{"compound": "Y-substituted SrTiO3 perovskite (2 Y replacing Ti, 1 O vacancy, 4-f.u. cell)", "system": "most stable configuration found, stress-free, Pm symmetry", "method": "r²SCAN+rVV10", "remark": "not checked against measurements", "largest displacement of O from its ideal site [Å]": 0.57}
{"compound": "(Al, Sb) co-doped rutile TiO2 with 1 Al and 1 Sb on Ti sites in 8 formula units", "system": "lowest-energy ordering found, stress-free Imm2 structure", "method": "r²SCAN+rVV10", "remark": "not checked against measurements", "largest displacement of O from its ideal site [Å]": 0.06}
{"compound": "perovskite CaTiO3:Sc,F (1 Sc_Ti + 1 F_O per 8 f.u.)", "system": "stress-free P1 structure, lowest-energy arrangement identified", "method": "r²SCAN+rVV10", "remark": "not checked against measurements", "largest displacement of O from its ideal site [Å]": 0.58, "largest displacement of F from its ideal site [Å]": 0.58}
{"compound": "perovskite BaTiO3:Y,F (1 Y_Ti + 1 F_O per 8 f.u.)", "system": "stress-free P1 structure, lowest-energy arrangement identified", "method": "r²SCAN+rVV10", "remark": "not checked against measurements", "largest displacement of O from its ideal site [Å]": 0.24, "largest displacement of F from its ideal site [Å]": 0.07}
{"compound": "rutile TiO2 with 1 Al for Ti and 1 Ta for Ti in 16 formula units", "system": "lowest arrangement found, stress-free, space group Fmmm", "method": "r²SCAN+rVV10", "remark": "not checked against measurements", "largest displacement of O from its ideal site [Å]": 0.05}
{"compound": "Zr-substituted perovskite CaTiO3 (2 Zr on Ti sites per 8 formula units)", "system": "one quasirandom arrangement, vanishing stress tensor, sp. gr. P21", "method": "r²SCAN+rVV10", "remark": "not checked against measurements; functionals give different space groups", "largest displacement of O from its ideal site [Å]": 0.67}
{"compound": "rutile TiO2 with 1 Y for Ti and 1 V for Ti in 8 formula units", "system": "lowest arrangement found, stress-free, space group Cm", "method": "r²SCAN+rVV10", "remark": "not checked against measurements; functionals give different forms of the rutile cell", "largest displacement of O from its ideal site [Å]": 0.29}
{"compound": "Ba-substituted perovskite SrTiO3 (3 Ba on Sr sites per 4 formula units)", "system": "lowest arrangement found, (001) film clamped to the lattice of SrMoO3, space group Pm", "method": "r²SCAN+rVV10", "remark": "not checked against measurements; for one orientation of the dopants", "largest displacement of O from its ideal site [Å]": 0.05}
{"compound": "Ta-substituted BaTiO3 perovskite (2 Ta replacing Ti, 1 Ba vacancy, 8-f.u. cell)", "system": "stress-free Cm structure, most stable atomic arrangement found", "method": "r²SCAN+rVV10", "remark": "not checked against measurements", "largest displacement of O from its ideal site [Å]": 0.08}
{"compound": "perovskite SrTiO3 with 4 Ba for Sr in 8 formula units", "system": "one quasi-random cell, (001) film clamped to the lattice of LaNiO3, space group P42mc", "method": "r²SCAN+rVV10", "remark": "not checked against measurements; functionals give different forms of the perovskite cell; for one orientation of the dopants", "largest displacement of O from its ideal site [Å]": 0.13}
{"compound": "anatase-type TiO2 with Ti-site co-doping by 2 Y and 1 W per 8 formula units", "system": "stress-free P1 structure, lowest-energy arrangement identified", "method": "r²SCAN+rVV10", "remark": "not checked against measurements; the anatase cell is partly reconstructed", "largest displacement of O from its ideal site [Å]": 1.26}
{"compound": "Ce-substituted perovskite SrTiO3 (1 Ce on Ti sites per 4 formula units)", "system": "fully relaxed, space group P1", "method": "r²SCAN+rVV10", "remark": "not checked against measurements", "largest displacement of O from its ideal site [Å]": 0.56}
{"compound": "Zr-substituted perovskite CaTiO3 (3 Zr on Ti sites per 8 formula units)", "system": "one quasirandom arrangement, vanishing stress tensor, sp. gr. P1", "method": "r²SCAN+rVV10", "remark": "not checked against measurements", "largest displacement of O from its ideal site [Å]": 0.70}